Calculated properties

| Compound | Symmetry | System | Functional | Remark | Result | experiment |
|---|---|---|---|---|---|---|
| Ta<sub>2</sub>MnCo intermetallic | P4/mmm | neutral vacancy on the Mn sublattice (VMn), simulation box of 32 atoms | GGA-PBEsol | - | density of states within about 0.4 eV of the Fermi level 0.825 states/eV per atom; spin polarisation near the Fermi level 8.38 %; net spin moment of the cell 11.2 μB; largest spin moment on one atom 1.208 μB | - |
| Y<sub>2</sub>C<sub>3</sub>N<sub>6</sub> | C2/m | Ge-for-N substitution (GeN) (site 3 of 3), site fraction 1/18 | HSE | - | lattice constant a 14.35 Å; lattice constant b 3.950 Å; lattice constant c 5.256 Å; mean distance from the doped site to its nearest neighbour 1.755 Å; change in volume per atom 5.598 % | - |
| CoAu<sub>2</sub>AgIn intermetallic | P3m1 | - | PET-OMat-S (machine-learned potential) | - | shear modulus (Hill average) 15.56 GPa; Young's modulus (Hill average) 44.13 GPa; elastic constant C11 114.7 GPa; elastic constant C12 93.60 GPa; elastic constant C13 64.00 GPa; elastic constant C33 135.7 GPa | - |
| TaMo3ReS10 | - | 2D sheet | optB88-vdW | - | ionization energy 5.54 eV | - |
| Ca<sub>2</sub>Rh<sub>4</sub>Sn<sub>3</sub>Sb (calcium rhodium tin antimonide) | C222 | Ga-for-Sn substitution (GaSn) (4-fold site), site fraction 1/9 | r²SCAN | - | density of states within about 0.4 eV of the Fermi level 0.475 states/eV per atom | - |
| NpAsS | P4/nmm | - | GGA-PBEsol | - | volume 19.2 Å³/atom | - |
| Y<sub>2</sub>IrRh intermetallic | Fm-3m | Ag-for-Ir substitution (AgIr), site fraction 1/8 | GGA-PBEsol | - | density of states within about 0.4 eV of the Fermi level 0.443 states/eV per atom | - |
| V<sub>8</sub>Co intermetallic | I4/mmm | (110) surface plane, 12.3 Å slab | GAM | - | density of states within about 0.2 eV of the Fermi level 1.257 states/eV per atom | - |
| Sr<sub>2</sub>IrCdIn intermetallic | Cm | - | optB88-vdW | doubtful: it includes the strain energy of another functional's geometry | energy of formation -0.34 eV/atom | - |
| Cs<sub>2</sub>AgBiI<sub>5</sub>Br | I4mm | - | r²SCAN | - | density 4.967 g/cm³; mean distance to the nearest neighbour 3.198 Å; lattice constant a 8.576 Å; lattice constant c 11.79 Å; mean distance from Br to its 2 nearest neighbours 2.859 Å; mean distance from I to its 2 nearest neighbours 3.034 Å | - |
| BaRh<sub>2</sub>In intermetallic | R-3m | (11-20) surface plane, 6.9 Å slab | r2SCAN+SOC | - | density of states within about 0.2 eV of the Fermi level 0.582 states/eV per atom | - |
| KNaRu2O6 | C2/c | - | HISS | not the ground state | net moment 0.20 μB/atom | - |
| Ti<sub>6</sub>Ru<sub>5</sub>Ir intermetallic | Immm | (001) surface plane, 6.5 Å slab | r²SCAN | - | density of states within about 0.2 eV of the Fermi level 0.721 states/eV per atom | - |
| Rb<sub>2</sub>PdH<sub>6</sub> (rubidium palladium hydride) | Fm-3m | neutral Rb self-interstitial (Rb<sub>i</sub>), relative to the pure elements, supercell of 36 atoms | MS-B86bl | doubtful: it includes the strain energy of another functional's geometry | defect formation energy 1.19 eV | - |
| MgSc<sub>2</sub>B<sub>6</sub> (magnesium scandium boride) | - | (10-10) surface slab, ~14 Å slab cut parallel to {11-20} of the hexagonal parent structure, with Zr occupying the outermost Sc sites | r²SCAN | - | density of states within about 0.2 eV of the Fermi level 0.251 states/eV per atom | - |
| Ge<sub>4</sub>Si | C2/m | - | HSE06@PBE | - | theoretical band gap 0.91 eV | Ge0.8Si0.2 (alloy, Fd-3m): band gap = 0.86 eV (single crystal) |